Relaxed structures from a DFT study of Zr on Al's site in Al4Sb3As (P-43m)

They can include metastable forms and reference structures, such as a clean host or a free molecule. Learned potentials proposed many of the starting structures, and made any amorphous part.

A periodic cell (Al23As6Sb18Zr, charge +1), relaxed in r2SCAN+rVV10 with forces of up to 0.10 eV/Å left:
48
Lattice="-6.0351 -6.0351 6.0351 -6.0351 6.0351 6.0351 -6.0351 0 -12.0703" pbc="T T T"
Al -7.496 1.443 -7.476
Sb -8.982 -2.925 -6.046
As -12.069 0.014 -6.033
As -6.023 0.028 -6.046
Sb -9.051 3.024 -6.033
Zr -10.672 -4.681 -4.658
Al -10.619 1.449 -4.588
Al -4.591 1.466 -4.596
Al -7.428 -1.386 -4.548
Sb -3.051 -0.01 -3.052
Sb -12.056 -2.936 -2.951
Sb -15.081 0.001 -3.002
Sb -9.044 0.026 -3.012
Sb -12.069 3.024 -3.025
Al -13.49 1.441 -1.452
Al -10.568 -1.388 -1.386
Al -4.589 -1.441 -1.446
Al -7.473 1.464 -1.444
Al -10.641 4.571 -1.423
Sb -9.034 -3.006 0.025
As -12.059 0.025 0.027
As -6.037 -0.002 -0.013
Sb -9.05 3.017 0.003
Al -13.486 -1.46 1.437
Al -4.591 1.431 1.423
Al -7.489 4.59 1.443
Al -7.467 -1.431 1.459
Al -10.603 1.458 1.468
Sb -12.056 -3.011 3.028
Sb -6.031 -3.02 3.02
Sb -9.044 0.001 3.026
Sb -3.015 0.006 3.006
Sb -12.055 3.024 3.021
Sb -6.053 2.978 2.974
Sb -14.997 -0.024 3.116
Al -7.545 -4.58 4.524
Al -4.586 4.517 4.519
Al -10.607 -1.441 4.594
Al -4.61 -1.42 4.573
Al -7.484 1.45 4.588
Al -13.452 1.488 4.653
As -6.181 5.884 5.885
Sb -9.048 -3.02 6.041
Sb -9.095 2.981 6.023
As -12.054 -0.015 6.059
Al -7.486 -1.428 7.467
Al -10.627 1.431 7.5
Al -7.553 4.52 7.483

A periodic cell (Al23As6Sb18Zr, charge -1, atomic moments summing to 1 μB), relaxed in r2SCAN+rVV10 with forces of up to 0.15 eV/Å left:
48
Lattice="-6.0351 -6.0351 6.0351 -6.0351 6.0351 6.0351 -6.0351 0 -12.0703" pbc="T T T"
Sb -9.025 0.032 -9.072
Al -10.561 -1.42 -7.461
Al -7.454 1.49 -7.486
As -6.008 0.035 -6.056
Sb -8.978 -2.934 -5.996
As -12.055 0.004 -6.021
Sb -9.029 3.027 -6.011
Zr -10.877 -4.745 -4.862
Al -7.413 -1.394 -4.574
Al -10.608 1.454 -4.579
Al -4.591 1.475 -4.61
Al -13.489 -1.434 -4.536
Sb -3.047 0.015 -3.054
Sb -6.024 -3.004 -2.989
Sb -12.012 -2.943 -2.956
Sb -15.079 0.017 -2.971
Sb -9.033 0.009 -3.005
Sb -12.042 3.025 -3
Al -10.566 4.641 -1.471
Al -4.559 -1.456 -1.445
Al -10.597 -1.395 -1.38
Al -13.494 1.485 -1.406
Al -7.469 1.463 -1.444
Sb -9.017 -2.996 0.024
As -12.064 0.031 0.046
As -6.027 -0.015 -0.022
Sb -9.056 3.019 0.002
Al -4.569 1.42 1.397
Al -13.534 -1.394 1.508
Al -7.457 -1.434 1.472
Al -10.616 1.471 1.474
Al -7.491 4.572 1.461
Sb -12.059 -3.005 3.024
Sb -6.003 -2.991 3.043
Sb -9.046 0.007 3.03
Sb -15.083 0.12 3.022
Sb -6.031 2.945 2.961
Al -7.526 -4.556 4.538
Al -4.57 4.484 4.521
Al -10.613 -1.441 4.605
Al -13.486 1.44 4.631
Al -7.467 1.438 4.605
As -6.328 5.714 5.747
Sb -9.032 -2.996 6.05
As -12.069 -0.021 6.074
Sb -9.106 2.939 6.051
Al -10.65 1.408 7.527
Al -7.552 4.484 7.504

A periodic cell (Al23As6Sb18Zr, charge -3), relaxed in r2SCAN+rVV10 with forces of up to 0.23 eV/Å left:
48
Lattice="-6.0351 -6.0351 6.0351 -6.0351 6.0351 6.0351 -6.0351 0 -12.0703" pbc="T T T"
Al -7.092 -1.198 -10.392
Sb -9.042 0.005 -9.04
Al -7.433 1.456 -7.541
Al -10.556 -1.42 -7.425
As -6.045 -0.053 -6.096
As -12.063 0.018 -6.021
Sb -8.93 2.917 -5.966
Sb -9.136 -3.085 -5.913
Zr -11.238 -5.147 -5.241
Al -4.682 1.449 -4.656
Al -7.481 -1.478 -4.591
Al -10.592 1.425 -4.551
Al -13.474 -1.417 -4.513
Sb -11.968 -3.102 -3.118
Sb -3.099 0.094 -3.073
Sb -5.993 -2.997 -2.966
Sb -15.07 0.015 -2.981
Sb -9.026 -0.017 -2.975
Sb -12.001 2.929 -2.891
Al -10.669 -1.473 -1.46
Al -4.47 -1.461 -1.375
Al -13.556 1.465 -1.364
Al -7.456 1.474 -1.421
Al -10.505 4.568 -1.438
Al -16.444 -1.264 -1.104
Sb -9.072 -2.991 0.022
As -6.005 0.016 -0.009
As -12.098 -0.029 0.05
Sb -8.977 3.027 0.098
Al -7.477 -1.388 1.446
Al -10.627 1.444 1.464
Al -4.601 1.46 1.496
Al -13.556 -1.438 1.556
Al -7.412 4.613 1.578
Sb -15.24 0.082 2.9
Sb -5.989 -2.914 2.986
Sb -12.036 -2.992 3.059
Sb -9.023 0.056 3.065
Sb -5.868 3.103 3.155
Al -7.643 -4.308 4.47
Al -13.615 1.446 4.524
Al -10.649 -1.361 4.635
Al -7.45 1.55 4.643
As -6.778 5.63 5.279
As -12.137 0.061 6.047
Sb -9.124 -2.897 6.113
Sb -8.921 3.101 6.238
Al -10.598 1.462 7.482

A periodic cell (Al23As6Sb18Zr, charge -3, atomic moments summing to 0.9 μB), relaxed in r2SCAN+rVV10 with forces of up to 0.16 eV/Å left:
48
Lattice="-6.0351 -6.0351 6.0351 -6.0351 6.0351 6.0351 -6.0351 0 -12.0703" pbc="T T T"
Al -7.166 -1.239 -10.351
Sb -9.057 0.028 -9.009
Al -7.451 1.501 -7.502
Al -10.56 -1.438 -7.426
As -6.041 -0.016 -6.058
As -12.07 0.004 -6.021
Sb -9.001 2.99 -5.962
Sb -9.166 -3.096 -5.904
Zr -11.233 -5.195 -5.192
Al -7.499 -1.48 -4.606
Al -10.627 1.437 -4.556
Al -4.61 1.432 -4.608
Al -13.484 -1.434 -4.523
Sb -11.994 -3.104 -3.115
Sb -5.983 -2.99 -2.991
Sb -9.031 0.001 -2.994
Sb -15.055 0.056 -3.016
Sb -2.971 0.152 -2.987
Sb -12.018 2.936 -2.873
Al -10.67 -1.473 -1.488
Al -4.447 -1.453 -1.428
Al -16.499 -1.426 -1.405
Al -7.457 1.482 -1.437
Al -10.534 4.6 -1.436
Al -13.562 1.475 -1.335
As -6.004 -0.007 -0.058
Sb -9.07 -2.986 0.008
As -12.089 -0.031 0.038
Sb -8.996 3.035 0.071
Al -7.473 -1.389 1.425
Al -4.559 1.411 1.407
Al -13.559 -1.403 1.547
Al -10.62 1.442 1.451
Al -7.443 4.626 1.544
Sb -15.21 0.109 2.945
Sb -12.045 -2.993 3.029
Sb -5.971 -2.902 2.952
Sb -5.911 3 3.007
Sb -9.02 0.052 3.053
Al -13.567 1.461 4.547
Al -10.625 -1.4 4.611
Al -7.451 1.539 4.641
Al -7.329 -4.357 4.657
As -6.666 5.409 5.352
As -12.111 0.035 6.034
Sb -9.066 -2.944 6.065
Sb -8.941 3.093 6.215
Al -10.615 1.469 7.452

A periodic cell (Al23As6Sb18Zr, charge -2, atomic moments summing to 0.6 μB), relaxed in r2SCAN+rVV10 with forces of up to 0.16 eV/Å left:
48
Lattice="-6.0351 -6.0351 6.0351 -6.0351 6.0351 6.0351 -6.0351 0 -12.0703" pbc="T T T"
Sb -9.01 0.04 -9.054
Al -10.55 -1.416 -7.461
Al -7.394 1.491 -7.514
Al -10.497 4.485 -7.481
As -12.058 0.009 -6.026
As -5.998 0.005 -6.045
Sb -8.966 2.972 -5.987
Sb -9.093 -3.013 -5.944
Zr -11.104 -5.009 -5.106
Al -7.462 -1.434 -4.595
Al -10.6 1.435 -4.571
Al -4.577 1.447 -4.58
Al -13.493 -1.431 -4.53
Al -13.518 4.481 -4.463
Sb -11.965 -3.028 -3.081
Sb -5.999 -2.983 -2.995
Sb -15.072 0.031 -2.974
Sb -9.018 0.012 -2.985
Sb -2.958 0.131 -2.955
Sb -12.003 2.982 -2.931
Al -10.525 4.646 -1.459
Al -10.641 -1.431 -1.444
Al -4.501 -1.432 -1.444
Al -13.537 1.497 -1.367
Al -7.451 1.492 -1.434
Sb -9.06 -2.983 0.018
As -12.081 0.008 0.034
As -6.013 -0.002 -0.038
Sb -9.021 3.044 0.043
Al -7.472 -1.407 1.438
Al -4.556 1.422 1.392
Al -13.545 -1.387 1.526
Al -10.621 1.464 1.456
Al -7.478 4.615 1.533
Sb -12.047 -2.985 3.024
Sb -5.998 -2.924 2.998
Sb -9.034 0.037 3.034
Sb -15.152 0.154 2.951
Sb -5.964 2.965 2.984
Al -10.642 -1.39 4.606
Al -13.54 1.475 4.584
Al -7.454 1.485 4.616
Al -7.36 -4.396 4.707
As -6.527 5.461 5.551
Sb -9.082 -2.926 6.054
As -12.127 0.017 6.056
Sb -9.088 2.954 6.112
Al -10.678 1.411 7.52

A periodic cell (Al23As6Sb18Zr, charge -2, atomic moments summing to 1.3 μB), relaxed in r2SCAN+rVV10 with forces of up to 0.16 eV/Å left:
48
Lattice="-6.0351 -6.0351 6.0351 -6.0351 6.0351 6.0351 -6.0351 0 -12.0703" pbc="T T T"
Al -7.464 -1.446 -10.5
Sb -9.052 0.044 -9.024
Al -7.427 1.511 -7.511
Al -10.549 -1.435 -7.418
As -6.034 0.006 -6.062
As -12.053 0.012 -6.022
Sb -8.992 3.009 -5.989
Sb -9.088 -3.045 -5.923
Zr -11.047 -5.045 -5.023
Al -7.474 -1.437 -4.604
Al -10.604 1.456 -4.575
Al -4.616 1.457 -4.624
Al -13.451 -1.433 -4.517
Sb -11.957 -3.045 -3.059
Sb -6.007 -2.992 -3
Sb -15.038 0.05 -3.003
Sb -9.03 0.015 -3
Sb -3.035 0.077 -3.045
Sb -12.016 3.011 -2.963
Al -16.528 -1.455 -1.443
Al -10.638 -1.429 -1.444
Al -4.521 -1.445 -1.441
Al -13.519 1.516 -1.375
Al -7.463 1.479 -1.44
Al -10.548 4.631 -1.45
Sb -9.045 -2.984 0.019
As -12.073 0.01 0.029
As -6.021 -0.009 -0.03
Sb -9.028 3.026 0.039
Al -4.577 1.419 1.415
Al -13.53 -1.395 1.522
Al -7.462 -1.422 1.464
Al -10.616 1.452 1.464
Al -7.465 4.593 1.506
Sb -12.039 -2.995 3.032
Sb -5.984 -2.959 3.023
Sb -9.022 0.036 3.049
Sb -15.113 0.102 3.002
Sb -5.954 2.998 3.005
Al -7.495 -4.466 4.571
Al -10.605 -1.42 4.616
Al -13.52 1.467 4.594
Al -7.446 1.499 4.626
As -6.535 5.546 5.525
As -12.096 0.002 6.05
Sb -9.046 -2.961 6.084
Sb -9.062 2.998 6.122
Al -10.647 1.418 7.501

A periodic cell (Al23As6Sb18Zr, atomic moments summing to 0.6 μB), relaxed in r2SCAN+rVV10 with forces of up to 0.17 eV/Å left:
48
Lattice="-6.0351 -6.0351 6.0351 -6.0351 6.0351 6.0351 -6.0351 0 -12.0703" pbc="T T T"
Al -10.606 -1.403 -7.485
Al -7.471 1.466 -7.49
As -6.005 0.036 -6.058
Sb -8.972 -2.892 -6.035
As -12.066 0.024 -6.033
Sb -9.038 3.021 -6.026
Zr -10.746 -4.665 -4.717
Al -13.512 -1.403 -4.57
Al -7.416 -1.376 -4.567
Al -10.613 1.456 -4.582
Al -4.579 1.464 -4.607
Sb -3.048 -0.013 -3.055
Sb -6.029 -3.007 -3.007
Sb -15.099 0.018 -2.989
Sb -9.037 0.021 -3.007
Sb -12.064 3.017 -3.008
Sb -12.058 -2.894 -2.936
Al -4.582 -1.453 -1.445
Al -10.584 -1.377 -1.374
Al -13.509 1.464 -1.423
Al -7.47 1.459 -1.441
Al -10.602 4.584 -1.435
Sb -9.023 -3.004 0.016
As -12.07 0.032 0.044
As -6.029 -0.01 -0.012
Sb -9.054 3.003 0.013
Al -4.575 1.429 1.409
Al -7.488 4.577 1.442
Al -13.492 -1.452 1.475
Al -7.46 -1.441 1.465
Al -10.614 1.457 1.479
Sb -12.042 -3.027 3.028
Sb -6.022 -3.011 3.041
Sb -9.044 -0.003 3.026
Sb -3.001 0.019 2.995
Sb -6.043 2.964 2.963
Sb -15.036 -0.015 3.067
Al -7.536 -4.596 4.533
Al -4.585 4.5 4.521
Al -10.603 -1.451 4.597
Al -7.48 1.448 4.588
Al -13.489 1.458 4.614
As -6.221 5.82 5.853
Sb -9.027 -3.009 6.047
As -12.071 -0.02 6.045
Sb -9.105 2.959 6.032
Al -10.653 1.422 7.504
Al -7.556 4.497 7.487

A periodic cell (Al47As12Sb36Zr, charge +1), relaxed in r2SCAN+rVV10:
96
Lattice="6.0351 12.0703 6.0351 6.0351 6.0351 -12.0703 -6.0351 12.0703 -6.0351" pbc="T T T"
Sb 0.003 15.086 -15.09
Al 1.429 16.648 -13.498
Sb 3.019 9.047 -12.064
As 0.008 12.072 -12.068
Sb -3.013 15.091 -12.068
Sb 3.023 15.091 -12.066
As 0.008 18.109 -12.053
Sb 3.027 21.132 -12.039
Al 4.581 10.641 -10.64
Al 1.451 13.516 -10.625
Al -1.449 16.654 -10.618
Al 4.588 16.665 -10.619
Al 1.454 19.556 -10.602
Al 4.602 22.707 -10.601
Sb 3.019 6.036 -9.055
Sb -3.018 12.071 -9.053
Sb 0.009 15.09 -9.054
Sb 6.03 15.091 -9.053
Sb 0.003 9.056 -9.05
Sb 6.033 9.124 -8.972
Sb 3.024 12.074 -9.05
Sb 3.027 18.107 -9.046
Sb 0.005 21.128 -9.044
Sb 6.044 21.127 -9.043
Sb 3.023 24.147 -9.043
Al 4.576 7.461 -7.458
Al 1.454 10.619 -7.486
Al -1.422 13.497 -7.496
Al 4.593 13.522 -7.479
Al 1.461 16.653 -7.483
Al 7.471 16.659 -7.48
Al 4.592 19.56 -7.477
Al 1.455 22.698 -7.477
Al 7.489 22.697 -7.476
Al 4.592 25.59 -7.474
Al 7.526 10.681 -7.419
As 0.004 6.037 -6.029
Sb -3.019 9.051 -6.034
Sb 3.018 9.055 -6.028
As 0.018 12.074 -6.03
As 6.026 12.081 -6.01
Sb 3.028 15.092 -6.033
Sb 9.012 15.052 -6.046
Sb -2.934 15.162 -6.039
As 0.027 18.117 -6.047
As 6.036 18.108 -6.032
Sb 3.03 21.136 -6.034
Zr -4.657 13.457 -4.662
Al 1.446 7.482 -4.587
Al -1.427 10.613 -4.608
Al 4.589 10.618 -4.577
Al 1.469 13.521 -4.583
Al 7.469 13.513 -4.56
Al 10.559 16.593 -4.582
Al 4.594 16.662 -4.582
Al 1.476 19.548 -4.603
Al 7.478 19.553 -4.584
Al 4.598 22.698 -4.585
Al -1.381 16.717 -4.547
Sb -0.009 21.088 -3.06
Sb 0.007 3.013 -3.017
Sb -3.013 6.035 -3.014
Sb 3.022 6.041 -3.014
Sb 0.004 9.057 -3.014
Sb 3.026 12.072 -3.012
Sb 0.032 15.097 -3.01
Sb 6.038 15.101 -3.006
Sb 3.029 18.112 -3.014
Sb -2.948 12.071 -2.949
Al 1.432 4.607 -1.457
Al -1.449 7.487 -1.45
Al 1.454 22.628 -1.512
Al 4.593 7.487 -1.444
Al 1.453 10.629 -1.449
Al 4.594 13.524 -1.445
Al -1.393 13.564 -1.394
Al 1.47 16.671 -1.434
Al 7.487 16.663 -1.438
Al -1.437 19.558 -1.439
Al 4.597 19.555 -1.443
As 0.007 6.049 0.005
Sb 3.02 9.056 -0.007
As 0.013 12.068 0.011
As 6.04 12.073 0
Sb 3.029 15.091 0.006
As 0.006 18.108 0.005
Al 4.591 10.624 1.435
Al 1.444 13.533 1.442
Al 7.487 13.518 1.443
Al 1.453 7.5 1.451
Al 4.594 16.662 1.452
Al 1.453 19.549 1.452
Sb 3.023 6.056 3.021
Sb 2.985 12.05 2.984
Al 4.526 13.521 4.525
As 5.899 11.928 5.898

A periodic cell (Al47As12Sb36Zr, charge -1, atomic moments summing to 1 μB), relaxed in r2SCAN+rVV10:
96
Lattice="6.0351 12.0703 6.0351 6.0351 6.0351 -12.0703 -6.0351 12.0703 -6.0351" pbc="T T T"
Sb 0.007 15.097 -15.088
Al 1.469 16.69 -13.542
Sb 3.027 9.062 -12.058
As 0.007 12.075 -12.075
Sb 3.013 15.091 -12.082
As 0.004 18.115 -12.082
Sb 3.021 21.141 -12.07
Al 4.625 10.605 -10.588
Al 1.455 13.522 -10.632
Al -1.438 16.671 -10.632
Al 4.586 16.653 -10.63
Al 1.454 19.558 -10.633
Al 4.586 22.7 -10.613
Sb 0.004 9.057 -9.053
Sb 6.117 9.058 -9.053
Sb 3.011 12.065 -9.063
Sb 0.001 15.083 -9.073
Sb 6.027 15.079 -9.058
Sb 3.028 18.112 -9.059
Sb 6.048 21.132 -9.053
Sb 3.023 6.052 -9.034
Sb -3 12.088 -9.047
Sb 3.019 24.151 -9.043
Al 4.62 7.536 -7.497
Al 1.441 10.635 -7.478
Al 7.47 10.648 -7.466
Al 4.574 13.512 -7.486
Al -1.46 13.572 -7.453
Al 1.457 16.646 -7.511
Al 7.478 16.647 -7.486
Al 4.599 19.558 -7.486
Al 1.454 22.691 -7.481
Al 7.494 22.697 -7.473
Al 4.599 25.6 -7.479
As 0.023 18.101 -6.078
Sb 3.02 3.023 -6.033
As -0.004 6.043 -6.03
Sb 2.998 9.046 -6.037
Sb -3.019 9.067 -6.029
As -0.005 12.082 -6.037
As 5.996 12.061 -6.018
Sb 8.989 15.026 -6.026
Sb 3.015 15.089 -6.036
As 6.039 18.103 -6.033
Sb 3.037 21.133 -6.036
Sb -3.014 15.092 -5.948
Zr -4.838 13.205 -4.844
Al 1.44 7.487 -4.581
Al 4.561 10.609 -4.582
Al -1.463 10.656 -4.57
Al 1.439 13.524 -4.582
Al 7.434 13.483 -4.571
Al 10.535 16.585 -4.567
Al -1.424 16.685 -4.606
Al 4.59 16.655 -4.585
Al 1.469 19.521 -4.64
Al 7.489 19.553 -4.585
Al 4.6 22.71 -4.583
Sb 0.005 21.058 -3.087
Sb 0.014 3.027 -3.014
Sb -3.012 6.038 -3.016
Sb 3.01 6.029 -3.025
Sb -0.011 9.057 -3.023
Sb 6.038 9.056 -3.023
Sb -2.985 12.14 -2.989
Sb 3.014 12.077 -3.01
Sb 0.003 15.108 -3.016
Sb 6.037 15.096 -3.003
Sb -3.008 18.1 -3.013
Sb 3.03 18.116 -3.019
Al 4.589 7.478 -1.465
Al 1.443 10.619 -1.451
Al 1.46 16.665 -1.45
Al 1.463 22.619 -1.543
Al 1.487 4.563 -1.413
Al -1.439 7.48 -1.44
Al -1.419 13.534 -1.424
Al 4.585 13.524 -1.439
Al 7.486 16.674 -1.436
Al -1.449 19.556 -1.449
Al 4.591 19.567 -1.439
As 0.009 6.024 0.002
Sb 3.015 9.044 -0.012
As 0.002 12.061 0.001
As 6.039 12.069 0.001
Sb 3.021 15.096 0.011
As 0.004 18.107 0.002
Al 4.586 10.614 1.439
Al 1.424 13.517 1.421
Al 1.449 19.556 1.449
Al 1.454 7.471 1.451
Al 7.487 13.518 1.452
Al 4.6 16.663 1.456
Sb 2.967 12.064 2.965
Al 4.513 13.539 4.507
As 5.701 11.73 5.699

A periodic cell (Al47As12Sb36Zr, atomic moments summing to 0.6 μB), relaxed in r2SCAN+rVV10:
96
Lattice="6.0351 12.0703 6.0351 6.0351 6.0351 -12.0703 -6.0351 12.0703 -6.0351" pbc="T T T"
Zr 1.342 19.429 -16.752
Sb -0.001 15.102 -15.101
Sb 3.09 18.112 -15.013
Al 1.44 16.666 -13.512
Sb 3.012 15.085 -12.079
As -0.005 18.11 -12.067
Sb 3.018 21.137 -12.059
Al 4.596 10.62 -10.62
Al 1.452 13.514 -10.639
Al -1.451 16.66 -10.629
Al 4.578 16.66 -10.633
Al 1.446 19.557 -10.623
Al 4.588 22.703 -10.615
Sb 3.022 6.044 -9.052
Sb -3.014 12.079 -9.05
Sb 3.009 12.064 -9.065
Sb 0.01 15.086 -9.083
Sb 6.016 15.082 -9.063
Sb 3.02 18.111 -9.058
Sb 6.038 21.13 -9.053
Sb 6.032 9.106 -8.979
Sb 3.016 24.149 -9.05
Al 4.577 7.501 -7.463
Al 1.442 10.625 -7.487
Al -1.429 13.54 -7.493
Al 4.574 13.513 -7.49
Al 1.45 16.648 -7.504
Al 7.46 16.652 -7.492
Al 4.589 19.558 -7.487
Al 1.447 22.695 -7.486
Al 7.487 22.693 -7.479
Al 4.59 25.6 -7.487
Al 7.492 10.668 -7.445
Sb 8.996 15.045 -6.051
As 0.016 18.108 -6.065
Sb 2.99 9.052 -6.027
As 0.002 12.076 -6.042
As 6.008 12.075 -6.017
Sb -2.954 15.137 -6.037
Sb 3.015 15.09 -6.041
As 6.031 18.106 -6.037
Sb 3.025 21.134 -6.041
Sb 9.055 21.119 -6.036
As 6.034 24.143 -6.045
Al 1.431 7.482 -4.587
Al -1.446 10.634 -4.598
Al 4.568 10.615 -4.585
Al 1.448 13.521 -4.591
Al 7.45 13.504 -4.571
Al 10.547 16.6 -4.602
Al -1.413 16.699 -4.582
Al 4.585 16.659 -4.589
Al 1.463 19.537 -4.623
Al 7.481 19.552 -4.589
Al 4.589 22.703 -4.588
Sb -0.016 21.078 -3.079
Sb 0.001 3.016 -3.018
Sb 3.006 6.033 -3.031
Sb -0.011 9.053 -3.025
Sb 6.031 9.056 -3.021
Sb 3.013 12.076 -3.016
Sb 0.012 15.102 -3.02
Sb 6.03 15.099 -3.01
Sb 3.022 18.114 -3.021
Sb 6.033 21.126 -3.023
Al -1.451 7.483 -1.452
Al 4.581 7.478 -1.464
Al 1.438 10.625 -1.458
Al -1.45 19.554 -1.452
Al 1.434 22.633 -1.529
Al 1.455 4.587 -1.442
Al -1.406 13.549 -1.409
Al 4.584 13.524 -1.447
Al 1.456 16.668 -1.449
Al 7.484 16.669 -1.447
Al 4.584 19.565 -1.447
As 0 6.034 -0.002
Sb 3.007 9.046 -0.021
As 0.006 12.069 0.006
As 6.034 12.071 -0.004
Sb 3.019 15.095 0.002
Sb 9.049 15.09 -0.003
As 0 18.109 -0.001
As 6.027 18.109 -0.003
Sb 3.004 21.136 -0.004
Al 1.443 7.487 1.443
Al 4.578 10.616 1.422
Al 1.43 13.528 1.43
Al 7.482 13.518 1.445
Al 4.592 16.66 1.449
Al 1.447 19.556 1.446
Sb 3.016 6.045 3.013
Sb 2.966 12.047 2.964
Sb 3.015 18.105 3.014
Al 4.509 13.508 4.505
As 5.846 11.894 5.841

A periodic cell (Al23As6Sb18Zr, charge +1), relaxed in HSE06 with forces of up to 0.12 eV/Å left:
48
Lattice="-6.0351 -6.0351 6.0351 -6.0351 6.0351 6.0351 -6.0351 0 -12.0703" pbc="T T T"
Al -7.495 1.444 -7.48
Sb -8.991 -2.939 -6.038
As -12.068 0.013 -6.033
As -6.023 0.028 -6.043
Sb -9.05 3.02 -6.033
Zr -10.67 -4.671 -4.656
Al -10.616 1.451 -4.586
Al -4.584 1.467 -4.592
Al -7.436 -1.394 -4.55
Sb -6.023 -3.009 -3.014
Sb -12.051 -2.948 -2.964
Sb -15.082 0.003 -3.006
Sb -9.044 0.024 -3.012
Sb -3.044 -0.013 -3.047
Sb -12.069 3.019 -3.023
Al -13.495 1.441 -1.451
Al -10.57 -1.397 -1.396
Al -4.587 -1.446 -1.447
Al -7.476 1.467 -1.447
Al -10.641 4.571 -1.428
Sb -9.036 -3.006 0.021
As -12.057 0.023 0.024
As -6.038 -0.002 -0.012
Sb -9.054 3.017 0.004
Al -13.492 -1.46 1.437
Al -4.591 1.438 1.424
Al -7.49 4.585 1.443
Al -7.469 -1.438 1.46
Al -10.602 1.459 1.472
Sb -12.056 -3.009 3.023
Sb -6.03 -3.019 3.022
Sb -9.044 -0.003 3.026
Sb -3.021 0.009 3.007
Sb -6.05 2.985 2.981
Sb -15.011 -0.015 3.102
Al -7.541 -4.575 4.528
Al -4.579 4.521 4.524
Al -10.607 -1.445 4.593
Al -4.606 -1.428 4.576
Al -13.461 1.489 4.645
Al -7.487 1.452 4.587
As -6.165 5.901 5.901
Sb -9.047 -3.019 6.041
Sb -9.088 2.987 6.027
As -12.056 -0.012 6.056
Al -7.486 -1.432 7.468
Al -10.626 1.436 7.499
Al -7.549 4.525 7.49

A periodic cell (Al23As6Sb18Zr, charge -1, net moment 2 μB), relaxed in HSE06:
48
Lattice="-6.0351 -6.0351 6.0351 -6.0351 6.0351 6.0351 -6.0351 0 -12.0703" pbc="T T T"
Sb -9.027 0.036 -9.074
Al -10.553 -1.428 -7.457
Al -7.451 1.498 -7.494
As -6.011 0.036 -6.056
Sb -8.993 -2.949 -5.986
As -12.055 0.001 -6.021
Sb -9.029 3.024 -6.006
Zr -10.871 -4.746 -4.857
Al -7.426 -1.402 -4.58
Al -10.607 1.457 -4.577
Al -4.587 1.475 -4.611
Al -13.484 -1.439 -4.524
Sb -3.043 0.017 -3.053
Sb -11.999 -2.958 -2.97
Sb -6.031 -3.004 -2.995
Sb -15.082 0.024 -2.972
Sb -9.033 0.011 -3.005
Sb -12.04 3.022 -2.999
Al -4.561 -1.46 -1.45
Al -10.564 4.641 -1.475
Al -10.602 -1.402 -1.392
Al -13.5 1.493 -1.401
Al -7.472 1.467 -1.446
Sb -9.022 -2.996 0.017
As -12.064 0.029 0.046
As -6.026 -0.015 -0.021
Sb -9.062 3.018 0.002
Al -4.565 1.427 1.395
Al -13.541 -1.393 1.514
Al -7.461 -1.442 1.471
Al -10.615 1.471 1.478
Al -7.492 4.567 1.462
Sb -12.057 -3.005 3.02
Sb -6.003 -2.99 3.048
Sb -9.043 0.006 3.032
Sb -15.09 0.126 3.017
Sb -6.026 2.947 2.964
Al -7.525 -4.555 4.54
Al -4.565 4.484 4.525
Al -10.611 -1.445 4.604
Al -13.495 1.439 4.622
Al -7.469 1.443 4.606
As -6.315 5.725 5.757
Sb -9.025 -2.99 6.052
As -12.071 -0.02 6.073
Sb -9.104 2.947 6.055
Al -10.651 1.415 7.527
Al -7.546 4.487 7.508

A periodic cell (Al23As6Sb18Zr, net moment 1 μB), relaxed in HSE06:
48
Lattice="-6.0351 -6.0351 6.0351 -6.0351 6.0351 6.0351 -6.0351 0 -12.0703" pbc="T T T"
Al -10.607 -1.404 -7.494
Al -7.473 1.47 -7.495
As -6.005 0.037 -6.058
Sb -8.973 -2.89 -6.049
As -12.067 0.021 -6.035
Sb -9.038 3.019 -6.029
Zr -10.726 -4.657 -4.712
Al -13.52 -1.406 -4.569
Al -7.425 -1.379 -4.571
Al -10.612 1.459 -4.584
Al -4.571 1.464 -4.605
Sb -3.042 -0.014 -3.053
Sb -6.033 -3.004 -3.011
Sb -15.103 0.021 -2.992
Sb -9.04 0.023 -3.011
Sb -12.064 3.016 -3.013
Sb -12.064 -2.9 -2.95
Al -4.583 -1.454 -1.449
Al -10.59 -1.386 -1.389
Al -13.511 1.466 -1.431
Al -7.474 1.461 -1.446
Al -10.603 4.578 -1.436
Sb -9.028 -3 0.011
As -12.07 0.03 0.039
As -6.032 -0.009 -0.013
Sb -9.055 3.001 0.013
Al -4.575 1.436 1.407
Al -7.488 4.573 1.443
Al -13.493 -1.458 1.473
Al -7.466 -1.445 1.465
Al -10.614 1.459 1.479
Sb -12.041 -3.029 3.024
Sb -6.025 -3.01 3.04
Sb -9.047 -0.005 3.025
Sb -3.004 0.024 2.99
Sb -6.042 2.965 2.966
Sb -15.026 -0.023 3.075
Al -7.534 -4.592 4.535
Al -4.586 4.502 4.522
Al -10.605 -1.454 4.594
Al -7.485 1.449 4.585
Al -13.49 1.462 4.614
As -6.208 5.836 5.866
Sb -9.028 -3.007 6.044
As -12.069 -0.017 6.046
Sb -9.103 2.963 6.03
Al -10.651 1.43 7.505
Al -7.555 4.501 7.484
